When CaB2F8 in P-3m1 (+1.6% biaxial strain in the (0001) plane, other dimensions held) is calculated with DFT (LDA) (remark: doubtful: it relaxed to a cell whose proportions differ from the given one's by over 8%), the hole eff. mass (directional harmonic avg.) is 6.088 m_e, the strain-induced change in total energy is 2.452 meV per atom and the mean in-plane stress σ∥ (positive = tensile) is 2.168 GPa.

When Cu3YLa2O6 in C2/m is calculated with DFT-r2SCAN (remark: doubtful), the hole eff. mass (directional harmonic avg.) is 2.022 m_e.

We ran WC on SnMgCs2Se4 in I-42m and found that its hole eff. mass (directional harmonic avg.) is 0.578 m_e.

We ran DFT-r2SCAN on PdSrSb2O6 in R3 (remark: doubtful: two programs disagree under PBEsol) and found that its hole eff. mass (directional harmonic avg.) is 4.405 m_e, its elastic tensor component C11 is 88.05 GPa, its elastic tensor component C12 is 74.40 GPa and its elastic tensor component C33 is 17.57 GPa.

We ran DFT-r2SCAN on zircon-type VLuO4 in I4_1/amd (remark: doubtful) and found that its hole eff. mass (directional harmonic avg.) is 6.462 m_e.

When AlScLi2O4 in R-3m is calculated with MS-B86bl, the hole eff. mass (directional harmonic avg.) is 1.106 m_e.

When NiSiS in Pca2_1 is calculated with DFT-r2SCAN, the hole eff. mass (directional harmonic avg.) is 0.411 m_e.

We ran LAK on CaB2Se4 in Cccm (on the lattice of CaB2S4) (remark: doubtful) and found that its hole eff. mass (directional harmonic avg.) is 0.469 m_e.

When Al2Se3S2 in Cm (+1% uniaxial strain along [010]) is calculated with DFT-HSE06 (remark: doubtful: two programs disagree under PBEsol), the hole eff. mass (directional harmonic avg.) is 1.089 m_e.

When ordered In0.25Sc0.125Al0.625N in Cm is calculated with DFT-PBEsol (remark: doubtful), the hole eff. mass (directional harmonic avg.) is 1.272 m_e.

When Sn3Hf2S2Se8 in P3m1 is calculated with r²SCAN+D3(BJ), the hole eff. mass (directional harmonic avg.) is 0.304 m_e.

We ran PBEsol+D3 on zinc-blende InP in F-43m and found that its hole eff. mass (directional harmonic avg.) is 0.130 m_e. Experimentally, InP (F-43m) has a hole mass of 0.4 m_e (sphalerite).

When ullmannite-type BiIrSe (+0.8% uniaxial strain along [111]) is calculated with MS1, the hole eff. mass (directional harmonic avg.) is 0.341 m_e.

When ScO2 in C2/m is calculated with DFT-HSE06 (remark: doubtful), the hole eff. mass (directional harmonic avg.) is 2.383 m_e.

We ran LMBJ on CdCu2SiSe3Te in Cm and found that its hole eff. mass (directional harmonic avg.) is 0.508 m_e.

When USc6O12 in R-3 is calculated with PBEsol+SOC, the hole eff. mass (directional harmonic avg.) is 3.025 m_e.

When MoH3F3 in R3m (at 8 GPa) is calculated with r²SCAN+D3(BJ), the hole eff. mass (directional harmonic avg.) is 1.560 m_e.

We ran DFT (LDA) on ordered In0.5Al0.5P0.25Sb0.75 in P-4m2 (remark: doubtful: the gap is so narrow that the bands may be inverted) and found that its hole eff. mass (directional harmonic avg.) is 0.068 m_e.

We ran rVV10 on C9H5N in P-1 and found that its hole eff. mass (directional harmonic avg.) is 2.875 m_e.

We ran LAK on Al2MgO4 in Cmce (remark: doubtful) and found that its hole eff. mass (directional harmonic avg.) is 1.725 m_e.

When ordered GaTe0.5Se0.25S0.25 in R3m is calculated with DFT (LDA), the hole eff. mass (directional harmonic avg.) is 0.149 m_e.

We ran rVV10 on SiH4 in I-43m (-1.6% biaxial strain in the (111) plane) (remark: doubtful) and found that its hole eff. mass (directional harmonic avg.) is 1.207 m_e.

We ran WC on ScHOSe in P2_1/m and found that its hole eff. mass (directional harmonic avg.) is 0.642 m_e.

When Pb2CaTe3 in Immm (on the lattice of CaSn2Te3) is calculated with TASK, the hole eff. mass (directional harmonic avg.) is 0.181 m_e.